DFT results

compound & space group & system & method & remark & result \\
\hline
Ti4Co7Si6 & Im-3m, No. 229 & - & HSE12s & - & density of states within about 0.4 eV of the Fermi level 0.737 states/eV per atom \\
PdAuAgIn & P42/mmc, No. 131 & neutral V_In, 32 atoms/cell & DFT (r2SCAN) & - & density of states within about 0.4 eV of the Fermi level 0.330 states/eV per atom \\
HfNi2Si2 & I4/mmm, No. 139 & Sn_Si, site fraction 1/10 & HISS & - & density of states within about 0.4 eV of the Fermi level 0.327 states/eV per atom \\
Au8AgIn2 & Immm, No. 71 & neutral Ag_i, 33 atoms/cell & DFT (r2SCAN) & - & density of states within about 0.4 eV of the Fermi level 0.298 states/eV per atom \\
VWRh4 & P2/m, No. 10 & - & r2SCAN+SOC & - & density of states within about 0.4 eV of the Fermi level 0.885 states/eV per atom \\
CaRh2B2 & Fddd, No. 70 & - & DFT-PBEsol & - & density of states within about 0.4 eV of the Fermi level 0.223 states/eV per atom \\
Pd2AgTe4 & Fd-3m, No. 227 & - & DFT-PBEsol & - & density of states within about 0.4 eV of the Fermi level 0.573 states/eV per atom \\
Ti4Mo4C3N5 & P3m1, No. 156 & B_N (site 3 of 5), 20% B doping & DFT-PBEsol & - & density of states within about 0.4 eV of the Fermi level 0.580 states/eV per atom \\
WGeSi & Fmm2, No. 42 & - & DFT (r2SCAN) & - & density of states within about 0.4 eV of the Fermi level 0.163 states/eV per atom \\
Sn3InGe11C3 & P1, No. 1 & two solute atoms far from each other & DFT (r2SCAN) & - & density of states within about 0.4 eV of the Fermi level 0.124 states/eV per atom \\
MoVSe4 & Pmma, No. 51 & neutral v_Mo, 24 atoms/cell & optB86b-vdW & - & density of states within about 0.4 eV of the Fermi level 0.575 states/eV per atom; spin polarisation near the Fermi level -1.75 %; net spin moment of the cell 0.376 μB; largest spin moment on one atom 0.168 μB \\
BaAu2GaSi & Cmme, No. 67 & - & DFT (r2SCAN) & - & density of states within about 0.4 eV of the Fermi level 0.472 states/eV per atom \\
Co3PdNi4 & Pmm2, No. 25 & Mn_Co (next to 6 Co, 2 Ni and 4 Pd), site fraction 1/12 & DFT (r2SCAN) & - & density of states within about 0.4 eV of the Fermi level 0.942 states/eV per atom; spin polarisation near the Fermi level -70.65 %; net spin moment of the cell 37.65 μB; largest spin moment on one atom 3.742 μB \\
Y3ZrIr8 & Cm, No. 8 & - & MS-PBEl & doubtful: the average over energy may be far from the value at the Fermi level itself, and can even change the other way & density of states within about 0.4 eV of the Fermi level 0.739 states/eV per atom \\
W5MoN6 & P3m1 & - & optPBE-vdW & - & density of states within about 0.4 eV of the Fermi level 0.670 states/eV per atom \\
Ag2GaGeTe4 & I-4, No. 82 & Fe_Ga, site fraction 1/4 & DFT (r2SCAN) & - & density of states within about 0.4 eV of the Fermi level 0.275 states/eV per atom; spin polarisation near the Fermi level -9.86 %; net spin moment of the cell 2.052 μB; largest spin moment on one atom 3.198 μB \\
YPtCuGa2 & P4/nmm, No. 129 & - & vdW-DF2 & - & density of states within about 0.4 eV of the Fermi level 0.529 states/eV per atom \\
rock-salt ThC & Fm-3m & B substituting for C, 1 in 16 & r2SCAN+D3(BJ) & - & density of states within about 0.4 eV of the Fermi level 0.460 states/eV per atom \\
Co2NiCu & P3m1 & neutral Ni-on-Cu antisite, 36-atom cell & DFT (r2SCAN) & - & density of states within about 0.4 eV of the Fermi level 0.742 states/eV per atom; spin polarisation near the Fermi level -58.74 %; net spin moment of the cell 39.1 μB; largest spin moment on one atom 1.901 μB \\
Pd3In2S2 & R-3m & N substituting for S, 1 in 8 & DFT-PBEsol & - & density of states within about 0.4 eV of the Fermi level 0.414 states/eV per atom \\
Fe2CoGe & F-43m, No. 216 & Cu_Co, 12.5% Cu doping & OFR2 & - & density of states within about 0.4 eV of the Fermi level 0.505 states/eV per atom; spin polarisation near the Fermi level 1.76 %; net spin moment of the cell 41.87 μB; largest spin moment on one atom 2.677 μB \\
Sr2NiGe & R3m & Zn substituting for Ge, 1 in 7 & hybrid DFT (HSE06) & - & density of states within about 0.4 eV of the Fermi level 0.591 states/eV per atom \\
Au2AgZn & P4/mmm, No. 123 & neutral N_i, 32 atoms/cell & SG4 & - & density of states within about 0.4 eV of the Fermi level 0.247 states/eV per atom \\
Sc4Ir2In & R-3m & - & DFT-PBEsol & - & density of states within about 0.4 eV of the Fermi level 0.609 states/eV per atom \\